DFT results

Q: What does derived from ABINIT (r2SCAN) and from the RPA on the volume (on r2SCAN's orbitals) give for LiMgNiIn in #216?
A: The RPA-induced shrinkage is -0.6 %.

Q: What does derived from our DFT code (r2SCAN) and from the RPA on the volume (on r2SCAN's orbitals) give for Sc₄P₃Te in #194?
A: The RPA-induced shrinkage is 1.0 %.

Q: What does derived from our DFT code (r2SCAN) and from the RPA on the volume (on r2SCAN's orbitals) give for LaAg₂Al₃ in #191?
A: The RPA-induced shrinkage is 0.6 %.

Task: estimate the derived from our DFT code (r2SCAN) and from the RPA on the volume (on r2SCAN's orbitals) result for BaThSb₂ in #166.
Answer: RPA-induced shrinkage 3.2 %

Task: estimate the derived from VASP (r2SCAN) and from the RPA on the volume (on r2SCAN's orbitals) result for MgAgSb in #216.
Answer: RPA-induced shrinkage 1.6 %

Q: What does derived from our DFT code (r2SCAN) and from the RPA on the volume (on r2SCAN's orbitals) give for Ca2TeO5 in C2/c?
A: The RPA-induced shrinkage is 0.1 %.

Task: estimate the derived from our DFT code (r2SCAN) and from the RPA on the volume (on r2SCAN's orbitals) result for Ag₆Al in #12.
Answer: RPA-induced shrinkage 0.8 %

Task: estimate the derived from our DFT code (r2SCAN) and from the RPA on the volume (on r2SCAN's orbitals) result for half-Heusler MgPdSb.
Answer: RPA-induced shrinkage 1.6 %